When Al<sub>2</sub>NP (space group P3m1, no. 156) is calculated with PBE, the elastic stiffness coefficient c<sub>44</sub> is 49.62 GPa.

We ran SevenNet-0 (machine-learned potential) on Na<sub>2</sub>Li<sub>2</sub>OSe (space group R3m, no. 160) and found that its minimum optical phonon frequency ω<sub>min</sub> at the Γ point (imaginary modes negative) is -148.4 cm⁻¹.

We ran HSE03 on ScCu2GaO4 (space group P-3m1) and found that its computed band gap is 2.49 eV.

When C<sub>3</sub>Si<sub>5</sub> (space group R3m, no. 160) is calculated with GFN1-xTB (tight binding), the atomic volume is 13.7 A^3/atom.